1. GaSe (gallium selenide), isolated sheet: LDA average in-plane Young's modulus of the sheet 74.59 N/m
2. ZrSSe, sheet: MACE-MPA-0 (machine-learned potential) average in-plane Young's modulus of the sheet 63.69 N/m
3. CdZnBr4, sheet: PET-MAD-S 1.6 (machine-learned potential) average in-plane Young's modulus of the sheet 29.90 N/m
4. SeTeZr, isolated sheet: r2SCAN average in-plane Young's modulus of the sheet 61.39 N/m
5. WSe2 (tungsten diselenide), isolated sheet: PBEsol average in-plane Young's modulus of the sheet 124.6 N/m
6. Ge (germanium), isolated sheet: PBEsol average in-plane Young's modulus of the sheet 52.83 N/m
7. ZrSe2 (zirconium diselenide), isolated sheet: PBEsol average in-plane Young's modulus of the sheet 64.27 N/m
8. ZnSe (zinc selenide), isolated sheet: PBE average in-plane Young's modulus of the sheet 55.47 N/m
9. SeTeTi, isolated sheet: r2SCAN average in-plane Young's modulus of the sheet 65.41 N/m
10. gold phosphide (AuP), isolated sheet: PBEsol average in-plane Young's modulus of the sheet 24.27 N/m
11. GaS (gallium(II) sulfide), isolated sheet: PBEsol average in-plane Young's modulus of the sheet 81.65 N/m
12. CoCl2 (cobalt(II) chloride), isolated sheet: r2SCAN average in-plane Young's modulus of the sheet 39.74 N/m, highest spin magnetic moment among all atomic sites 2.629 μ_B